DFT results

[RPBE] substitutional Al on the Sc sublattice at the Al3Sc(111)/N-terminated wurtzite AlN(000-1) coincidence interface, 1.16 nm² per antisite atom, 4:13 surface unit cells, rotation angle 13.9°, misfit strains of 3.2% and 3.2% taken up by AlN (remark: not checked against measurements; an idealized interface, with no sites tried inside the AlN): segregation energy from a substitutional site in bulk Al3Sc (negative if bound) (most stable site) = -1.43 eV
[PBEsol] Ru in place of Sc at the Al3Sc(111) / TaN(0001) (WC-type, Ta-terminated) coincidence interface, 1 solute per 0.87 nm², 1:4 surface unit cell match, twist angle 0°, TaN strain -1.6% and -1.6% (remark: not checked against measurements; an idealized interface, with no sites tried inside the TaN): segregation energy from a substitutional site in bulk Al3Sc (negative if bound) (most stable site) = -1.00 eV
[PBEsol] Ru replacing Al at the coincidence heterointerface of Al3Sc(111) and the N-terminated (111) face of TiN, 1 solute per 0.87 nm², 1:4 surface unit cell match, twist angle 0°, TiN strain -3.4% and -3.4% (remark: not checked against measurements; an idealized interface, with no sites tried inside the TiN): segregation energy from a substitutional site in bulk Al3Sc (negative if bound) (most stable site) = -0.12 eV
[r²SCAN] titanium substituted for scandium at the coincidence-site-lattice (CSL) interface of Al3Sc(111) and Ru(0001), solute on the most open Sc site, interfacial coverage 1 atom / 0.87 nm², surface cells matched 3:13, rotation 16.1°, Ru strained 2.7% and 2.7% (remark: not checked against measurements; an idealized interface, with no sites tried inside the Ru): segregation energy from a substitutional site in bulk Al3Sc (negative if bound) = -0.01 eV
[r²SCAN] Mo substituting for Al at the Σ3 (112)[1-10] symmetric tilt grain boundary in L12 Al3Sc, substituting on the most compressed Al site, one solute atom per 1.64 nm² (remark: not checked against measurements): segregation energy from a substitutional site in bulk Al3Sc (negative if bound) = -0.06 eV
[r²SCAN] Si substituting for Sc at the coincidence interface of Al3Sc(111) with Si-terminated 3C-SiC(111), solute on an Sc site, 3.2 Å from the interface, 1.16 nm²/solute, 4:13 matched surface cells, rotated 13.9°, SiC strained by 4.1%/4.1% (remark: not checked against measurements; an idealized interface, with no sites tried inside the SiC): segregation energy from a substitutional site in bulk Al3Sc (negative if bound) = -0.32 eV